* orthorhombic GdO3Ti: r²SCAN+U mean on site force constant (Gd) 197 N/m, mean on site force constant (Ti) 293 N/m, mean on site force constant (O) 166 N/m
* monoclinic As3CsO8 (C2/c, monoclinic): hybrid DFT (HSE06) electronic permittivity 2.94, refractive index 1.71, birefringence 0.043, reflectance below the gap 0.069, electronic polarisability 16.6 Å³ per formula unit
* monoclinic AsBa2SbSn (P21/m, monoclinic): HSE06 + spin-orbit coupling undoped Seebeck coefficient with scattering by density of states (300 K) -466 μV/K, undoped Seebeck coefficient with scattering by density of states (600 K) -276 μV/K, undoped Seebeck coefficient with scattering by density of states (900 K) -206 μV/K
* elpasolite Rb2KGaF6 (Fm-3m), holes: HSE06 + spin-orbit coupling (remark: The holes are so heavy that they may hop rather than move in bands, which the calculation assumes) Seebeck coefficient at 600 K (doping 1e+18 per cm³) 903 μV/K, Seebeck coefficient at 600 K (doping 1e+19 per cm³) 705 μV/K, Seebeck coefficient at 600 K (doping 1e+20 per cm³) 507 μV/K, Seebeck coefficient at 600 K (doping 1e+21 per cm³) 308 μV/K